Computed values

| Crystal | Space group | System | Method | Result |
|---|---|---|---|---|
| Cd₄S₃Se | P3m1, No. 156 | - | DFT-PBE | cell volume per atom 27.0 Å³/atom |
| CdI2-type HfS₂ | - | biaxial ε∥ = -0.5%, (0001) plane | GW (G₀W₀@PBE) | calculated Eg (direct) 2.756 eV |
| Ir4CoAl3 | P3m1 | - | PET-OMat-S (machine-learned potential) | lowest optical-branch frequency at the BZ center (negative for an imaginary mode) 42.21 cm-1 |
| In3NP2 | Pm | - | DFT (r2SCAN) | E_form -0.18 eV/atom |